Computed values

α-cristobalite SiO2(101) with 4.9 single silanols per nm², O atom (in C7H9O2Si; bonded to H and Si; accepting an H bond from O, donating an H bond to O) of the adsorbed product of the step O-SiPh(OMe)2* + H2O → O-SiPh(OH)(OMe)* + MeOH (earlier: SiPh(OMe)3 binds at O-H and loses OMe as MeOH), coverage 0.61 per nm²
functional: r2SCAN on r2SCAN+rVV10 geometries
remark: the product may have lower forms
O Bader charge (ground state): -1.47 e
QTAIM charge of O in the presence of the core hole, including the hole's charge: -1.03 e
Bader electron gain ΔN of the adsorbate in response to core ionization (overestimates the transferred charge): 0.13